With PET-MAD-S 1.6 (machine-learned potential), we obtain for the (110) surface of LiIn in Pm-3m (14.2 Å film) a surface energy of 0.50 J/m².
Calculations on an atomically thin sheet of VSnS4 in #12 (2 layers) with PBE+D3(BJ) (remark: doubtful: the cells may differ in a second way, such as a distortion that only some of them made, so their differences needn't come from the stated change) yield a cleavage energy of 0.40 J/m².
Calculations on the (001) surface of rutile VO2 in P42/mnm (5.7 Å film) with DFT (PBE) yield a surface energy of 0.97 J/m².
With DFT (PBE), we obtain for the (001) surface plane of rock-salt scandium mononitride (11.3 Å film) an electron affinity of 3.52 eV.
With DFT (PBEsol), we obtain for ScRuGe in P-62m (remark: doubtful: it includes the strain energy of another functional's geometry) a formation energy of -0.80 eV per atom.
With AM05, we obtain for ordered Ta0.5Nb0.5P in #44 (remark: doubtful: it includes the strain energy of another functional's geometry) a formation energy of -1.07 eV per atom.
Calculations on an atomically thin sheet of Ti3SnS8 in #164 (2 layers) with PBE+rVV10L (remark: doubtful) yield a density of states within about 0.2 eV of the Fermi level of 0.074 states/eV per atom.
With r2SCAN+D3(BJ), we obtain for ordered AgBr0.75Cl0.25 in #215 a formation energy of -0.52 eV per atom.